Computed values

Formula & System & Theory & Remark & Result \\
\hline
complexation reaction [Sc(H2O)7]³⁺ + C2O4²⁻ = [Sc(C2O4)(H2O)5]⁺ + 2 H2O in water & ligand, in any protonation state: oxalate & ωB97M-V/C-PCM//B3LYP-D4 with no outer waters & the same calculation in ωB97M-V/SMD missed its lab check & binding constant expressed as log10 K at 25 °C 34.6 \\
ligand exchange reaction [Ni(H2O)6]²⁺ + C2H3N → [Ni(C2H3N)(H2O)5]²⁺ + H2O in water & ligand, in any protonation state: acetonitrile & ωB97M-V/SMD//B3LYP-D4 with 12 explicit outer waters & this method missed its lab check; the method's mean absolute error on like measurements is 1.8 log units & binding constant expressed as log10 K at 25 °C 4.5; ΔG° of reaction at 25 °C -25.9 kJ mol⁻¹ \\
binding of C6H5O7³⁻ to [Mn(H2O)6]²⁺ in water to give [Mn(C6H5O7)(H2O)4]⁻ and 2 H2O & ligand, in any protonation state: citrate & ωB97M-V/SMD//B3LYP-D4 with 12 explicit outer waters & this method missed its lab check; the method's mean absolute error on like measurements is 1.8 log units & binding constant expressed as log10 K at 25 °C 8.9; ΔG° of reaction at 25 °C -50.7 kJ mol⁻¹ \\
ligand exchange reaction [Cu(H2O)6]²⁺ + C2H4N4 → [Cu(C2H4N4)(H2O)5]²⁺ + H2O in water & ligand, in any protonation state: 3-amino-1,2,4-triazole & r²SCAN-D4/SMD//B3LYP-D4 with 12 explicit outer waters & the same calculation in ωB97M-V/SMD missed its lab check; the method's mean absolute error on like measurements is 1.9 log units & binding constant expressed as log10 K at 25 °C 5.0 \\
aqueous complex formation ([Zn(H2O)6]^2+ + C3H2O4^2- = [Zn(C3H2O4)(H2O)4] + 2 H2O) & ligand, in any protonation state: malonate & ωB97M-V/C-PCM//B3LYP-D4 with no outer waters & the same calculation in ωB97M-V/SMD missed its lab check & binding constant expressed as log10 K at 25 °C 19.2 \\
ligand exchange reaction [Pt(H2O)4]²⁺ + NH3 → [Pt(NH3)(H2O)3]²⁺ + H2O in water & - & ωB97M-V/C-PCM//B3LYP-D4 with no outer waters & the same calculation in ωB97M-V/SMD missed its lab check & binding constant expressed as log10 K at 25 °C 18.7 \\
the aqueous equilibrium [Bi(H2O)8]³⁺ + HO2⁻ ⇌ [Bi(H2O2)(OH)(H2O)4]²⁺ + 3 H2O & ligand, in any protonation state: peroxide & LC-ωPBE-D3(BJ)/SMD//B3LYP-D4 with no outer waters & the same calculation in ωB97M-V/SMD missed its lab check; the method's mean absolute error on like measurements is 8.8 log units & binding constant expressed as log10 K at 25 °C 19.0 \\
complexation reaction [Bi(H2O)8]³⁺ + C4H4O6²⁻ = [Bi(C4H4O6)(H2O)5]⁺ + 3 H2O in water & ligand, in any protonation state: L-tartrate & r²SCAN-D4/SMD//B3LYP-D4 with 12 explicit outer waters & the same calculation in ωB97M-V/SMD missed its lab check; the method's mean absolute error on like measurements is 1.9 log units & binding constant expressed as log10 K at 25 °C 8.9 \\
reaction [Au(H2O)4]³⁺ + C2H4NO2⁻ ⇌ [Au(C2H5NO2)(OH)(H2O)2]²⁺ + H2O in aqueous solution & ligand, in any protonation state: glycinate & ωB97M-V/SMD//B3LYP-D4 with no outer waters & this method missed its lab check; the method's mean absolute error on like measurements is 8.1 log units & binding constant expressed as log10 K at 25 °C 42.6; ΔG° of reaction at 25 °C -243.0 kJ mol⁻¹ \\
the aqueous equilibrium [Co(H2O)6]²⁺ + C4H4O6²⁻ ⇌ [Co(C4H4O6)(H2O)3] + 3 H2O & ligand, in any protonation state: L-tartrate & PBE0-D3(BJ)/SMD//B3LYP-D4 with no outer waters & the same calculation in ωB97M-V/SMD missed its lab check; the method's mean absolute error on like measurements is 8.8 log units & binding constant expressed as log10 K at 25 °C 10.3 \\
the aqueous equilibrium [Zn(H2O)6]²⁺ + CN⁻ ⇌ [Zn(CN)(H2O)5]⁺ + H2O & ligand, in any protonation state: cyanide & PBE0-D3(BJ)/SMD//B3LYP-D4 with no outer waters & the same calculation in ωB97M-V/SMD missed its lab check; the method's mean absolute error on like measurements is 8.8 log units & binding constant expressed as log10 K at 25 °C 11.4 \\
reaction of [Ni(H2O)6]²⁺ with SO4²⁻ in water to give [Ni(SO4)(H2O)5] and H2O & ligand, in any protonation state: sulfate & ωB97M-V/SMD//B3LYP-D4 with no outer waters & this method missed its lab check; the method's mean absolute error on like measurements is 8.1 log units & binding constant expressed as log10 K at 25 °C 10.8; ΔG° of reaction at 25 °C -61.7 kJ mol⁻¹ \\
the aqueous equilibrium [Co(H2O)6]²⁺ + C2F3O2⁻ ⇌ [Co(C2F3O2)(H2O)5]⁺ + H2O & ligand, in any protonation state: trifluoroacetate & PBE0-D3(BJ)/SMD//B3LYP-D4 with no outer waters & the same calculation in ωB97M-V/SMD missed its lab check; the method's mean absolute error on like measurements is 8.8 log units & binding constant expressed as log10 K at 25 °C 2.6 \\
the aqueous equilibrium [AlF5(H2O)]²⁻ + F⁻ ⇌ [AlF6]³⁻ + H2O & - & PBE0-D3(BJ)/SMD//B3LYP-D4 with 12 explicit outer waters & the same calculation in ωB97M-V/SMD missed its lab check; the method's mean absolute error on like measurements is 2.2 log units & binding constant expressed as log10 K at 25 °C -0.3 \\
ligand exchange reaction [Zn(H2O)6]²⁺ + CH4N2S → [Zn(CH4N2S)(H2O)5]²⁺ + H2O in water & ligand, in any protonation state: thiourea & ωB97M-V/SMD//B3LYP-D4 with no outer waters & this method missed its lab check; the method's mean absolute error on like measurements is 8.1 log units & binding constant expressed as log10 K at 25 °C -0.6; ΔG° of reaction at 25 °C 3.2 kJ mol⁻¹ \\
the aqueous equilibrium [Pt(H2O)4]²⁺ + C3H3N2⁻ ⇌ [Pt(C3H4N2)(OH)(H2O)2]⁺ + H2O & ligand, in any protonation state: imidazole & PBE0-D3(BJ)/SMD//B3LYP-D4 with no outer waters & the same calculation in ωB97M-V/SMD missed its lab check; the method's mean absolute error on like measurements is 8.8 log units & binding constant expressed as log10 K at 25 °C 36.5 \\
reaction [Ru(H2O)6]³⁺ + C2H3N4⁻ ⇌ [Ru(C2H4N4)(OH)(H2O)4]²⁺ + H2O in aqueous solution & ligand, in any protonation state: 3-amino-1,2,4-triazole & ωB97M-V/SMD//B3LYP-D4 with no outer waters & this method missed its lab check; the method's mean absolute error on like measurements is 8.1 log units & binding constant expressed as log10 K at 25 °C 31.9; ΔG° of reaction at 25 °C -181.9 kJ mol⁻¹ \\
the aqueous equilibrium [Al(H2O)6]³⁺ + NH2OH ⇌ [Al(NH2OH)(H2O)5]³⁺ + H2O & ligand, in any protonation state: hydroxylamine & ωB97M-V/SMD//B3LYP-D4 with no outer waters & this method missed its lab check; the method's mean absolute error on like measurements is 8.1 log units & binding constant expressed as log10 K at 25 °C 4.9; ΔG° of reaction at 25 °C -28.2 kJ mol⁻¹ \\
aqueous complex formation ([Ca(H2O)8]^2+ + C2H6O7P2^2- = [Ca(C2H6O7P2)(H2O)5] + 3 H2O) & ligand, in any protonation state: 1-hydroxyethane-1,1-diphosphonate & PBE0-D3(BJ)/SMD//B3LYP-D4 with 12 explicit outer waters & the same calculation in ωB97M-V/SMD missed its lab check; the method's mean absolute error on like measurements is 2.2 log units & binding constant expressed as log10 K at 25 °C 9.2 \\
aqueous complex formation ([Sn(H2O)5]^2+ + C3H2O4^2- = [Sn(C3H2O4)(H2O)2] + 3 H2O) & ligand, in any protonation state: malonate & ωB97M-V/C-PCM//B3LYP-D4 with no outer waters & the same calculation in ωB97M-V/SMD missed its lab check & binding constant expressed as log10 K at 25 °C 30.2 \\
reaction [CoF2(H2O)4]⁺ + F⁻ ⇌ [CoF3(H2O)3] + H2O in aqueous solution & - & ωB97M-V/SMD//B3LYP-D4 with 12 explicit outer waters & this method missed its lab check; the method's mean absolute error on like measurements is 1.8 log units & binding constant expressed as log10 K at 25 °C 2.3; ΔG° of reaction at 25 °C -13.0 kJ mol⁻¹ \\
aqueous complex formation ([Ni(H2O)6]^2+ + C4H5NO4^2- = [Ni(C4H5NO4)(H2O)3] + 3 H2O) & ligand, in any protonation state: iminodiacetate & ωB97M-V/SMD//B3LYP-D4 with no outer waters & this method missed its lab check; the method's mean absolute error on like measurements is 8.1 log units & binding constant expressed as log10 K at 25 °C 22.6; ΔG° of reaction at 25 °C -129.0 kJ mol⁻¹ \\
complexation equilibrium [Hg(NH3)5]²⁺ + NH3 ⇄ [Hg(NH3)6]²⁺ in water & - & PBE0-D3(BJ)/SMD//B3LYP-D4 with no outer waters & the same calculation in ωB97M-V/SMD missed its lab check; the method's mean absolute error on like measurements is 8.8 log units & binding constant expressed as log10 K at 25 °C -2.2 \\
reaction [Ag(H2O)4]⁺ + CN⁻ ⇌ [Ag(CN)(H2O)] + 3 H2O in aqueous solution & ligand, in any protonation state: cyanide & PBE0-D3(BJ)/SMD//B3LYP-D4 with 12 explicit outer waters & the same calculation in ωB97M-V/SMD missed its lab check; the method's mean absolute error on like measurements is 2.2 log units & binding constant expressed as log10 K at 25 °C 13.1 \\